- O vacancy decorated with 2 F atoms near the (001) interface of monoclinic HfO₂ on amorphous SiO₂, 0.7 Å from interface 1 in m-HfO₂: TASK (remark: one site in one model; includes a wider rearrangement of the stack; involves a charge at which the stack's own anions bond to each other; the same calculation in HSE06 missed its lab check) trap level Et(+2/0) above EV of monoclinic HfO₂ 0.40 eV
- bare (110) face of InP, F atom (bonded to P of the surface) of reacted ClF3 (split into Cl (on In and P), 2 × F (on In) and F (on P)), at a coverage of 0.68/nm²: PBEsol ΔSCF on r2SCAN+rVV10 geometries (remark: its lab check passed, but had no case like this; other products may be lower) F 1s BE (vs. E_vac of the adsorbate-free surface, one-point calibration to experiment) 691.18 eV
- amorphous oxide of In and Ga in the atomic ratio 1:2, O atom (neighbours Ga at 1.84 Å (which has 5 O), Ga at 1.93 Å (5 O), Ga at 2.07 Å (5 O)), melt-quench model no. 1, without defects, 1 eV smearing, energy calibration from the experimental ZnO peak position: r2SCAN with half a core hole (remark: such values missed their lab check; a learned potential made the glass) O K-edge absorption onset at a cross section of 0.25 Mb 532.56 eV, intensity-weighted mean energy of the O K-edge absorption (528–548 eV) 539.21 eV, O K-edge XAS peak position (1st of 2 peaks) 537.3 eV, O K-edge absorption peak energy (2nd of 2 peaks) 544.8 eV
- N solute at the CSL-matched Cu(111)‖Mo(110) interface, areal solute density 1/1.11 nm⁻², commensurate 10:8 surface cells, θ = 5.3°, ε(Mo) = 0.3%, -1.7%: DFT (PBEsol) (remark: the same calculation in r2SCAN missed its lab check; an idealized interface, with no sites tried inside the Mo; the conductor would break within itself first) effect of solute on work of separation, per solute atom, Rice-Wang (positive = cohesion-enhancing, negative = embrittling), Cu-side fracture surface carrying the solute 1.67 eV